Simulation summary

orthorhombic Sc2Ni5Cu5 in Pmmm, no. 47, point defect Hf_{Sc} (next to 10 Cu and 8 Ni), substituted fraction x = 1/4 | r²SCAN | density of states within about 0.4 eV of the Fermi energy: 0.697 states/eV per atom
LaNiN in P42/mmc, O substituting for N, 1 in 8 | r²SCAN | substitution energy E_sub: -2.21 eV
tetragonal Mg3Ir2Ag(110) surface in P4/mmm, no. 123, d_slab = 6.7 Å | r²SCAN | work function: 4.35 eV
CaPdMnGe2 in I-4m2 | DFT-LDA | magnetic moment: 0.58 μB per atom
monoclinic In4S2Se3Te in Pm, no. 6, 2D form, thickness 1 layer | r2SCAN+D3(BJ) (remark: doubtful) | ionisation energy: 6.09 eV
tetragonal Fe5Pt3Ni2 in P4/mmm, no. 123, point defect Pd_{Ni}, Pd doping level: 25% | GGA-PBEsol | lattice parameter a: 2.639 Å | c: 18.18 Å | average nearest-neighbor distance at the 12-coordinate dopant site: 2.600 Å | relative change in volume per atom: 1.751 %
SiGe in Fmmm, (001) surface, 14.6 Å film, hydrogen-capped | HSEsol | ionisation energy: 4.60 eV
trigonal PtB(10-10) surface in P-3m1, no. 164, d_slab = 13.3 Å | HSE (remark: doubtful: it includes the strain energy of another functional's geometry) | surface energy σ: 1.71 J/m2